Calculated properties

When the (211) surface plane of PbTl$_{2}$O$_{4}$ (Fd$\bar{3}$m, no. 227) is calculated with DFT-r2SCAN (remark: may be polar), the surface energy is 0.58 J/m2.

We ran DFT-r2SCAN on the (121) surface plane of IrMnZr (Imma, no. 74) and found that its surface energy is 2.24 J/m2.

We ran DFT-r2SCAN on the (11-20) surface of YVNi2Sn2 (R3m) (no spin) and found that its surface energy is 1.66 J/m2.

When the (101) surface plane of BiBa$_{4}$SbO (I4mm, no. 107) is calculated with r²SCAN+rVV10, the surface energy is 0.63 J/m2.

When the (10$\bar{1}$1) surface plane of Hf$_{3}$SiC$_{2}$ (P6$_{3}$/mmc, no. 194) is calculated with r²SCAN+rVV10, the surface energy is 2.59 J/m2.

We ran DFT-r2SCAN on the (0001) surface plane of TiYSbO$_{6}$ (P312, no. 149) and found that its surface energy is 1.29 J/m2.

When the (001) surface of Hf3AlC (Cmcm) is calculated with DFT-r2SCAN, the surface energy is 2.14 J/m2.

When the (110) facet of Ba$_{3}$ThSe$_{7}$ (#44) is calculated with r²SCAN+rVV10, the surface energy is 0.61 J/m2.

When the (001) surface plane of Lu$_{3}$Se$_{2}$S$_{2}$ (C2/m, no. 12) is calculated with r²SCAN+rVV10, the surface energy is 0.72 J/m2.

We ran DFT-r2SCAN on the (11$\bar{2}$) surface plane of GaCdCuS$_{3}$ (Cm, no. 8) and found that its surface energy is 0.54 J/m2.

We ran r²SCAN+rVV10 on the (100) surface plane of kesterite SnZnCuAgSe$_{4}$ and found that its surface energy is 0.68 J/m2.

When the (11$\bar{2}$1) surface plane of Ru$_{6}$TiP$_{4}$ (P$\bar{6}$m2, no. 187) is calculated with DFT-r2SCAN, the surface energy is 2.06 J/m2.